Calculated properties

Q: What does r2SCAN+rVV10 give for CsIr₄Ga₂Si₂ [No. 139]?
A: The net magnetic moment μ is 0.0 μB per atom.

Task: estimate the rev-vdW-DF2 result for CaSnF₆ [No. 163].
Answer: net magnetic moment μ 0.0 μB per atom

Task: estimate the DFT (r2SCAN) result for MgCu₂AlSi₃AsP₈ [No. 81].
Answer: net magnetic moment μ 0.0 μB per atom

Task: estimate the DFT (r2SCAN) result for Li₃Ag₂Sc₃In₂O₁₀ [No. 164].
Answer: net magnetic moment μ 0.0 μB per atom

Q: What does DFT-PBEsol give for Pd₃Be₂P [No. 123]?
A: The net magnetic moment μ is 0.0 μB per atom.

Q: What does DFT (r2SCAN) give for Y2Co3Ru3B4 [P6/mmm]?
A: The net magnetic moment μ is 0.0 μB per atom.

Q: What does r2SCAN+rVV10 give for GaAl3Sb4 [Pmn21]?
A: The net magnetic moment μ is 0.0 μB per atom.

Q: What does DFT (r2SCAN) give for Ba8Ge19WSi12O72 [Pm]?
A: The net magnetic moment μ is 0.0 μB per atom.

Q: What does DFT (r2SCAN) give for Pd₃AlH [No. 127]?
A: The net magnetic moment μ is 0.0 μB per atom.

Task: estimate the DFT (r2SCAN) result for CaFeB2 [Pnma].
Answer: net magnetic moment μ 0.0 μB per atom

Task: estimate the DFT (r2SCAN) result for Hf₆Tl₄B₃ [No. 164].
Answer: net magnetic moment μ 0.0 μB per atom

Task: estimate the DFT (r2SCAN) result for NaLiGeWN₄ [No. 82].
Answer: net magnetic moment μ 0.0 μB per atom